crystal	system	functional	remark	¹⁷O quadrupolar coupling constant C_Q [MHz]	η$_Q$
amorphous phase of InGaZnO$_4$ (3 K/ps quench)	O atom (bonded to 1 In and 2 Ga at 1.87 to 2.23 Å), defect-free, quenched sample 7	DFT (r2SCAN)	such values missed their lab check; a learned potential made the glass	6.28	0.58